Simulation summary

## Ag in Fm-3m, (110) surface, ending in half a plane of Ag over Ag
r2SCAN results
tensile surface stress τ averaged over in-plane directions: 1.0 N/m

## RuPS in No. 14, (001) slab, terminated by P over S
r2SCAN results
tensile surface stress τ averaged over in-plane directions: -1.6 N/m